Simulation summary

formula	system	functional	remark	Ga 2p core-level binding energy shift relative to the Ga average in the defect-free film [eV]
amorphous InGaZnO4	Ga atom (neighbours O at 1.91, 1.95, 2.06 and 2.06 Å; H at 1.57 Å; nearest metal Ga at 2.94 Å; 1.57 Å from the defect) at an O vacancy holding one H (charge +1; as H on metal; the missing O was bonded to 2 Ga and 1 Zn; nearest metals Ga at 1.9 Å, Zn at 2.4 Å, Ga at 2.9 Å, Ga at 3.0 Å and In at 3.5 Å)	r2SCAN ΔSCF	not checked against measurements; a learned potential made the glass; without the cell's charged background, about 0.2 eV higher per unit of positive charge	-0.32